crystal; symmetry; case; functional; remark; result
CuAu-type MgIn; -; biaxially strained by -2% in the (110) plane; revTPSS; doubtful; total energy per atom referenced to zero strain 6.891 meV per atom
monoclinic GaAl2As2P; Cm, No. 8; uniaxial strain ε = +1.2% along [100]; PET-OMAD-S (machine-learned potential); -; "total energy per atom referenced to zero strain 1.163 meV per atom; uniaxial stress (+ tensile, − compressive) 1.408 GPa"
tetragonal Li4AsH; I41/a, No. 88; under uniaxial strain of -2.25% in the [001] direction, other dimensions fixed; PET-MAD-S 1.6+D3(BJ) (machine-learned potential); -; "total energy per atom referenced to zero strain 1.879 meV per atom; uniaxial stress (+ tensile, − compressive) -1.827 GPa"
trigonal ordered Mg0.25Zn0.75O; P3m1, No. 156; biaxially strained by +1% in the (11-20) plane; MACE-MPA-0 (machine-learned potential); -; "total energy per atom referenced to zero strain 1.377 meV per atom; average in-plane stress (σxx + σyy)/2 (tensile > 0) 1.799 GPa"
rhombohedral NaGdSSe; R3m, No. 160; biaxially strained by -3% in the (0001) plane; MACE-MPA-0 (machine-learned potential); -; "total energy per atom referenced to zero strain 13.95 meV per atom; average in-plane stress (σxx + σyy)/2 (tensile > 0) -3.079 GPa"
NaMgVO4; Cmcm; +2% uniaxial strain along [001], other dimensions held; PBEsol; -; "total energy per atom referenced to zero strain 2.165 meV per atom; uniaxial stress (+ tensile, − compressive) 3.172 GPa"
trigonal TiO2; P3121, No. 152; uniaxial strain ε = +1% along [0001]; WC; -; "total energy per atom referenced to zero strain 0.260 meV per atom; uniaxial stress (+ tensile, − compressive) 0.507 GPa"
cubic Sr2TiSnO6; Fm-3m, No. 225; biaxially strained by +1% in the (001) plane; PBEsol; -; "total energy per atom referenced to zero strain 2.499 meV per atom; average in-plane stress (σxx + σyy)/2 (tensile > 0) 3.388 GPa"
rhombohedral BiNiO3; R3c, No. 161; (0001) plane strained biaxially by +1.6%, remaining dimensions unchanged; MACE-MPA-0 (machine-learned potential); doubtful: it relaxed to a cell whose proportions differ from the given one's by over 8%; "total energy per atom referenced to zero strain 7.344 meV per atom; average in-plane stress (σxx + σyy)/2 (tensile > 0) 5.607 GPa"
tetragonal EuRu2GaAs; I4mm, No. 107; (001) plane strained biaxially by +1.5%, remaining dimensions unchanged; MACE-MPA-0 (machine-learned potential); -; "total energy per atom referenced to zero strain 5.670 meV per atom; average in-plane stress (σxx + σyy)/2 (tensile > 0) 3.100 GPa"
Bi2Te3; -; two-dimensional structure, ε = +3% along the shortest lattice translation, zero transverse strain; PET-OMat-S+D3(BJ) (machine-learned potential); -; "total energy per atom referenced to zero strain 4.291 meV per atom; in-plane uniaxial stress (+ tensile, − compressive) 1.361 N/m"
monoclinic Mn2IrCo; C2/m, No. 12; (001) plane strained biaxially by +3%, remaining dimensions unchanged; PET-OMat-S (machine-learned potential); not the ground state; "total energy per atom referenced to zero strain 12.57 meV per atom; average in-plane stress (σxx + σyy)/2 (tensile > 0) 6.436 GPa"
trigonal ordered Ge0.875Sn0.125; P3m1, No. 156; biaxially strained by -1.5% in the (0001) plane; GFN1-xTB (tight binding); -; "total energy per atom referenced to zero strain 4.350 meV per atom; average in-plane stress (σxx + σyy)/2 (tensile > 0) -1.875 GPa"
trigonal Zn4S3O; P3m1, No. 156; (0001) plane strained biaxially by +2%, remaining dimensions unchanged; PBEsol; -; "total energy per atom referenced to zero strain 6.680 meV per atom; average in-plane stress (σxx + σyy)/2 (tensile > 0) 3.672 GPa"
Si4C3Ge; Pm; +2% biaxial strain in the (001) plane, other dimensions held; PET-MAD-S 1.6 (machine-learned potential); -; "total energy per atom referenced to zero strain 12.59 meV per atom; average in-plane stress (σxx + σyy)/2 (tensile > 0) 7.658 GPa"
In3GaSe2S2; P3m1; +4.5% biaxial strain in the (0001) plane, other dimensions held; SCAN; doubtful: it includes the strain energy of another functional's geometry; total energy per atom referenced to zero strain 28.25 meV per atom
Mg2GeSiO6; Cc; -2.4% biaxial strain in the (010) plane; PBEsol; -; "total energy per atom referenced to zero strain 9.601 meV per atom; average in-plane stress (σxx + σyy)/2 (tensile > 0) -5.924 GPa"
tetragonal PbTiO3; -; biaxially strained by +1% in the (001) plane; PET-OMat-S (machine-learned potential); doubtful: it relaxed to a cell whose proportions differ from the given one's by over 8%; "total energy per atom referenced to zero strain 1.405 meV per atom; average in-plane stress (σxx + σyy)/2 (tensile > 0) 1.637 GPa"
rhombohedral ordered Ge0.9Si0.1; R3m, No. 160; biaxially strained by -1.2% in the (0001) plane; Tersoff (force field); -; "total energy per atom referenced to zero strain 3.861 meV per atom; average in-plane stress (σxx + σyy)/2 (tensile > 0) -2.348 GPa"
monoclinic Ni2Cu3; C2/m, No. 12; biaxially strained by -0.75% in the (100) plane; PBEsol; -; "total energy per atom referenced to zero strain 1.311 meV per atom; average in-plane stress (σxx + σyy)/2 (tensile > 0) -2.424 GPa"
monoclinic MgGa2S2Se2; C2, No. 5; (001) plane strained biaxially by +2.25%, remaining dimensions unchanged; PBEsol; doubtful; total energy per atom referenced to zero strain 6.316 meV per atom
SrPbNb2O6; P4/mmm; -2% uniaxial strain along [001]; PET-MAD-S 1.6 (machine-learned potential); -; "total energy per atom referenced to zero strain 5.428 meV per atom; uniaxial stress (+ tensile, − compressive) -6.824 GPa"
hexagonal CoFe; P-6m2, No. 187; applied [0001]–[11-20] shear of +4.5%; PET-OMat-S (machine-learned potential); not the ground state; "total energy per atom referenced to zero strain 7.750 meV per atom; tangential stress 4.929 GPa"
In2AlAs2Sb; P3m1; -1.6% biaxial strain in the (0001) plane; PBEsol; -; "total energy per atom referenced to zero strain 5.170 meV per atom; average in-plane stress (σxx + σyy)/2 (tensile > 0) -1.835 GPa"